Simulation summary

| Crystal | Space group | Case | Theory | Remark | Result |
|---|---|---|---|---|---|
| (100)-oriented tetragonal BaPdGeSi₂ surface | I4mm | film thickness 4.4 Å | HSE12s | - | calculated bandgap 0.0 eV |
| ThSi2-type yttrium disilicide | I4₁/amd | Zr_Y defect, 1 in every 10 substituted | rev-vdW-DF2 | doubtful: it includes the strain energy of another functional's geometry | substitution energy 0.9 eV |
| (0001)-oriented trigonal Ca₂RuZn₆ surface | P3̄m1 | film thickness 11.6 Å | DFT-LDA | doubtful: it includes the strain energy of another functional's geometry | specific surface energy 1.2 J/m^2 |
| scheelite-type CaMoO4 | I41/a | Pb substituting for Mo, 1 in 8 | DFT (PBEsol) | - | unit-cell parameter a 5.233 Å; lattice parameter c 11.29 Å; mean dopant-site bond length (CN = 4) 2.076 Å; ΔV_atom/V_atom 0.983 % |
| cubic HoNi₄Au | F4̄3m | - | HISS | - | near-Fermi-level density of states (DOS, window half-width ≈ 0.4 eV) 0.334 states/eV per atom; spin polarization P close to the Fermi level -45.29 %; largest atomic spin magnetic moment 3.854 μB |
| RuPt4Pd3 | I4/mmm | (100) surface, 7.7 Å film | r2SCAN meta-GGA | - | near-Fermi-level density of states (DOS, window half-width ≈ 0.2 eV) 1.639 states/eV per atom |
| Hg2ZnS3 | Cmc21 | (010) surface, 7.0 Å film | HSE06 hybrid DFT | - | calculated bandgap 2.0 eV |
| orthorhombic ordered In₀.₂Ga₀.₈P₀.₆As₀.₄ | Imm2 | - | DFT-LDA | - | calculated bandgap 0.9 eV |
| (010)-oriented monoclinic K₂PbSeTe surface | P2₁/m | film thickness 11.3 Å | HSEsol | - | E_vac − E_VBM 4.4 eV |
| monoclinic Fe₃Co₂Pt₃Ni₄ | Pm | V_Pt (q = 0) defect (next to 3 Co, 4 Fe, 1 Ni and 4 Pt), pure-element reservoirs, 24-atom supercell | MACE-MPA-0 (machine-learned potential) | - | E_form 1.8 eV |
| trigonal Ga₂AlAs₃ | P3m1 | Zn_Al defect (site 2 of 2), 1 in every 6 substituted | r2SCAN meta-GGA | - | unit-cell parameter a 4.009 Å; lattice parameter c 19.60 Å; mean dopant-site bond length (CN = 4) 2.444 Å; ΔV_atom/V_atom -0.232 % |
| (101)-oriented tetragonal BaFeP surface | P4/nmm | film thickness 10.6 Å | DFT (PBEsol) | - | near-Fermi-level density of states (DOS, window half-width ≈ 0.2 eV) 0.932 states/eV per atom; spin polarization P close to the Fermi level -21.29 %; largest atomic spin magnetic moment 0.927 μB |
| orthorhombic PtAl₃ | Cmcm | V_Pt (q = 0) defect, 32 atoms per supercell | DFT (PBEsol) | - | near-Fermi-level density of states (DOS, window half-width ≈ 0.4 eV) 0.290 states/eV per atom |
| (010)-oriented orthorhombic Ti₄Ni₂P₃ surface | Amm2 | film thickness 5.4 Å | r2SCAN meta-GGA | - | near-Fermi-level density of states (DOS, window half-width ≈ 0.2 eV) 1.168 states/eV per atom |
| (101̄0)-oriented hexagonal La₃IrSn₃Ge₂ surface | P6̄2m | film thickness 19.8 Å | DFT (PBEsol) | - | calculated bandgap 0.0 eV |
| TaPtS₂Se₂ | - | Cl_Se defect (next to 2 Pt and 1 Ta) in a sheet, 25% Cl-doped | DFT (PBEsol) | doubtful | work function 5.3 eV |
| (111)-oriented cubic WIr₃ surface | Pm3̄m | film thickness 4.5 Å | r2SCAN meta-GGA | - | near-Fermi-level density of states (DOS, window half-width ≈ 0.2 eV) 1.107 states/eV per atom |
| orthorhombic CaInClBr₂ | Cmcm | - | PET-OMAD-S (machine-learned potential) | without LO-TO splitting | top zone-centre optical mode 241 cm⁻¹ |
| trigonal ordered Sn₀.₇₅Si₀.₂₅O₂ | P3 | - | HSE06 hybrid DFT | doubtful: the cell and its end members may not have kept one structure | energy relative to the composition-weighted average of SiO₂ and SnO₂ in their P6322 forms 11.32 meV/atom |
| (110)-oriented tetragonal Ba₂SrGa surface | P4/mmm | film thickness 8.7 Å | HSE06 hybrid DFT | - | near-Fermi-level density of states (DOS, window half-width ≈ 0.2 eV) 0.726 states/eV per atom |
| cubic Ca₆Ag₁₆N | Im3̄m | Agᵢ (q = 0) defect, pure-element reservoirs, 46-atom supercell | PET-OMat-S (machine-learned potential) | - | E_form 1.8 eV |
| Cr23C6 | Fm-3m | Re substituting for Cr (12-fold site), 1 in 23 | r2SCAN meta-GGA | - | substitution energy 0.3 eV |
| orthorhombic Ba₄GaO | Pmn2₁ | V_Ba (q = 0) defect (13-fold site), 24 atoms per supercell | r2SCAN meta-GGA | doubtful: a label or description may not fit the structure that was computed | average outward displacement of the defect's nearest neighbors 0.176 Å |
| (010)-oriented orthorhombic NbCoAl surface | Pnma | film thickness 5.8 Å | DFT (PBEsol) | - | calculated bandgap 0.0 eV |
| tetragonal BaSr₂ReO₆ | I4/m | - | DFT (PBEsol) | doubtful: the cell and its end members may not have kept one structure | energy relative to the composition-weighted average of Ba₃ReO₆ and Sr₃ReO₆ in their I4/m forms 88.19 meV/atom |
| trigonal ordered ZnS₀.₆₂₅Se₀.₂₅Te₀.₁₂₅ | P3m1 | Te_Zn (q = 0) defect (site 5 of 8), pure-element reservoirs, 48-atom supercell | DFT (PBEsol) | - | E_form 3.5 eV |
| TaMoRu5Co | I4mm | - | r2SCAN meta-GGA | - | near-Fermi-level density of states (DOS, window half-width ≈ 0.4 eV) 0.978 states/eV per atom; energy relative to the composition-weighted average of Ta₂Ru₅Co and Mo₂Ru₅Co in their P4/mmm forms -3.633 meV/atom |
| AuCu3-type UPb₃ | Pm3̄m | Pb_U (q = 0) defect, 32-atom cell, U-rich growth conditions | TM | not the ground state; doubtful: it includes the strain energy of another functional's geometry | E_form 0.1 eV |
| orthorhombic K₂InCl₃ | Immm | - | AFQMC | - | cohesion energy 3.213 eV per atom |
| rhombohedral NaLi₂InF₆ | R3 | - | r2SCAN meta-GGA | - | calculated widest gap in the density of states around E_F 6.189 eV; calculated highest occupied to lowest unoccupied eigenvalue gap 6.189 eV |
| Rh5Cu | P4/mmm | (101) surface, 7.8 Å film | r2SCAN meta-GGA | - | specific surface energy 2.4 J/m^2 |
| tetragonal Fe₅Co₂Pd₂Ni | P4/mmm | - | PBEsol+DMFT | - | maximum PM-phase persistent d-shell moment 2.553 μB; maximum instantaneous local moment of a d shell 2.770 μB |